According to r2SCAN+rVV10, a 4-atom W cluster on TiN(111), with a full layer of O in the places of the next N, and H on one O in three (remark: an idealized termination; this method missed its lab check; reactions weren't searched for, so a lower one may exist) has an energy difference E(surface bonds broken) − E(lowest intact form) of -3.17 eV.